When IrPSe in P2_13 (wavelength: 430, thickness: 400, diameter: 20, bias: 0.8, gap: HSE06, bands: semilocal) is calculated with a photodiode's simulation (drift-diffusion, with HSE06's gap and AMSET on r2SCAN's bands), the PD bandwidth is 24.67 GHz, the QE (λ = 430 nm) is 87 %, the bandwidth-efficiency product (BEP) is 21.46 GHz and the saturation current density J_sat is 10522.7 A/cm².
We ran a learned potential, on a structure that the potential relaxed and DFT didn't on intermetallic CsNiSn4 in I4/mcm and found that its equilibrium volume V_0 from ML force field relaxation only (no DFT relaxation) is 29.84 Å³ per atom, its formation energy from a machine-learning potential on its own relaxed structure without DFT relaxation is -0.190 eV/atom and its energy relative to competing phases from a machine-learning potential, on a geometry optimized with the potential but not with DFT is 74 meV atom⁻¹.
When a (012)-oriented surface of mercury molybdenum oxide Hg2MoO4 in P2/c is calculated with DFT-r2SCAN, the surface energy σ is 0.2 J m⁻².
When In7As5S3 in Cm is calculated with r2SCAN+rVV10, the bulk modulus K is 46 GPa.
When 2H-S2Sn in P-3m1 is calculated with DFT-r2SCAN, the ρ is 4.14 g/cm3, the energy relative to competing phases is -82 meV atom⁻¹ and the cohesive energy is 3.55 eV/atom. Experiment gives it a density of 4.5 g/cm³ (hexagonal) and a cohesive energy of 3.49 eV per atom (heats of formation).
We ran DFT-r2SCAN on the (001) surface of Cs2Cr2Te3 in P-1 and found that its surface energy σ is 0.1 J m⁻².
We ran DFT-PBEsol on the calcium magnesium nickel hydride CaMgNi2H6 in Fm-3m and found that its ΔH_f is -0.4 eV/atom.
When the magnesium nitride Mg3N2 in R-3c is calculated with DFT-r2SCAN, the bulk modulus K is 122 GPa.
We ran DFT-r2SCAN on intermetallic AcCd2 in Imma and found that its shear modulus is 17 GPa and its Young's modulus is 45 GPa.
When the magnesium manganese selenide MgMnSe2 in P-4m2 is calculated with DFT-r2SCAN, the ρ is 3.84 g/cm3, the energy relative to competing phases is 7 meV atom⁻¹ and the cohesive energy is 3.70 eV/atom.
When As2Br2Mg in R-3m is calculated with rev-vdW-DF2, the net spin moment is 0.0 μ_B/atom.
When Mg3NiO4 in I4/mmm is calculated with r2SCAN+U+rVV10, the bulk modulus K is 179 GPa.
When the calcium lead telluride CaPb4Te5 in I4/m (temperature: 600, bands: hse06, carriers: holes, doping: 19) is calculated with AMSET without the carriers' screening of phonons (r2SCAN's bands fitted to HSE06's, with spin-orbit coupling), the AMSET hole drift mobility at T = 600 K is 44 cm2/V·s, the AMSET hole mobility along the second-best axis at 600 K is 44 cm2/V·s, the ratio of POP to total scattering rate for holes in the pristine crystal at T = 600 K is 97 %, the polar optical phonon scattering rate of holes in the pure crystal at 600 K is 140.7 per ps, the μ_p from AMSET at 600 K and 10¹⁹ holes/cm³ is 43 cm2/V·s and the AMSET electrical conductivity at 600 K for a hole concentration of 10¹⁹ cm⁻³ is 69 S/cm.
When chalcopyrite BCuTe2 (carriers: holes) is calculated with PBEsol, with HSE06's band energies, the acoustic-phonon share of the inverse hole mobility 1/μ_h (nearest 5%) is 25 % and the HSE06 valence-band density-of-states mass is 0.31 m_0.
When intermetallic YCuZn4 in P-6m2 is calculated with DFT-PBEsol, the shear modulus is 55 GPa and the Young's modulus is 139 GPa.
When a (012)-oriented surface of FHO in P2_12_12_1 is calculated with r2SCAN+rVV10, the surface energy σ is 0.2 J m⁻².
When InSSeTl in R3m is calculated with DFT-r2SCAN, the cell volume per atom is 26 Å³ per atom.
We ran Boltzmann equation in the hybrid HSE06 on ordered Ga0.25Al0.75N in Pmn2_1 (temperature: 300) and found that its directionally averaged HSE06 κ_L at 300 K is 120.2 W/(m·K), its smallest principal value of the HSE06 BTE lattice thermal conductivity tensor at 300 K is 112.29 W/(m·K), its κ_L,max/κ_L,min at 300 K (HSE06, BTE) is 1.13, its average phonon broadening relative to mode frequency at 300 K from the BTE with the HSE06 hybrid functional is 0.26 % and its off-diagonal fraction κ_OD/κ_L at 300 K from phonon Boltzmann transport at the HSE06 level is 0.19 %.
When LaAsF in Cmce is calculated with DFT-r2SCAN, the ρ is 5.93 g/cm3, the energy relative to competing phases is 202 meV atom⁻¹ and the cohesive energy is 5.18 eV/atom.
We ran DFT-r2SCAN on a (21-31)-oriented surface of lanthanum copper bismuth antimonide La3Cu3BiSb3 in R3c (remark: may be polar) and found that its surface energy σ is 1.0 J m⁻².
When Ba2FHfO4Rb in I4/mcm is calculated with DFT-r2SCAN, the net spin moment is 0.0 μ_B/atom.
When LaBiO3 in R3c (temperature: 300) is calculated with DFT-r2SCAN, the phonon thermal conductivity along the c axis at 300 K from r2SCAN Boltzmann transport calculations is 2.24 W/(m·K).
We ran DFT-r2SCAN on F4K2MoO2 in Cm and found that its ε_elec from r2SCAN is 2.49.
When the lithium nickel oxide LiNiO2 in I-4m2 is calculated with r2SCAN+U, the ρ is 4.86 g/cm3 and the energy relative to competing phases is 9 meV atom⁻¹. Experimentally, LiNiO2 (layered, R-3m) has a density of 4.8 g/cm³ (theoretical (crystallographic) density).
We ran DFT-PBEsol on the lithium cobalt zinc hydride Li2CoZnH6 in Fm-3m and found that its cell volume per atom is 7 Å³ per atom.
When Mo3Mn2GaN in Fd-3m is calculated with revTPSS, the ρ is 9.23 g/cm3 and the density of states at the Fermi level is 0.73 per eV per atom.
When spinel In2MnO4 (temperature: 300) is calculated with Boltzmann equation in the hybrid HSE06, the average phonon broadening relative to mode frequency at 300 K from the BTE with the HSE06 hybrid functional is 1.55 % and the off-diagonal fraction κ_OD/κ_L at 300 K from phonon Boltzmann transport at the HSE06 level is 2.14 %.
When the cesium barium tin telluride Cs2BaSnTe4 in P2_1/c (temperature: 300) is calculated with Boltzmann equation in PET-MAD, on a structure that the potential relaxed and DFT didn't, the relative coherence contribution to the lattice thermal conductivity at 300 K (BTE, machine-learned potential) is 40.00 %, the relative contribution of four-phonon processes to the scattering of heat-carrying modes at 300 K, from the Boltzmann transport equation with a machine-learned potential is 11.9 %, the phonon MFP at 50% of cumulative κ_L at 300 K from the Boltzmann transport equation with an MLIP is 8.1 nm, the κ_lat (a axis, 300 K, MLIP-BTE) is 0.28 W/(m·K), the BTE-calculated LTC along the b axis at 300 K using a machine-learning force field (MLFF) is 0.26 W/(m·K) and the lattice thermal conductivity κ_L in the c direction at 300 K from the phonon BTE with a machine learning interatomic potential is 0.27 W/(m·K).
We ran DFT-r2SCAN on LiLaSn3Te5 in R3m and found that its bulk modulus K is 30 GPa.
When MnZn3 in P63/mmc is calculated with DFT-r2SCAN, the net spin moment is 0.9 μ_B/atom.
We ran DFT-r2SCAN on a (331)-oriented surface of scandium platinum arsenide ScPtAs in F-43m and found that its surface energy σ is 1.5 J m⁻².
We ran r2SCAN, from the Fermi surface on intermetallic Ag3Au2In in C2/m and found that its average plasma frequency ω_p is 8.10 eV.